Computed values

Al3 Cu2 Pt1 [P4/mmm], [001]–[100] shear strain: +3.38% / PBE / density of states within about 0.2 eV of the Fermi level: 0.263 states/eV per atom
CrNbCN [R3m] / PBE / density of states within about 0.2 eV of the Fermi level: 0.352 states/eV per atom / mean Fermi velocity: 3.782 10⁵ m/s / spin polarisation near the Fermi level: -4.53 % / largest spin moment on one atom: 1.867 μB
Ba2 Fe1 Mo1 Se6 [I4/m] / LDA (remark: doubtful: the average over energy may be far from the value at the Fermi level itself, and can even change the other way) / density of states within about 0.2 eV of the Fermi level: 0.573 states/eV per atom
Pd1 Pt1 Te2 [P3̄m1], +1.2% [11̄00] uniaxial strain / revPBE / density of states within about 0.2 eV of the Fermi level: 0.505 states/eV per atom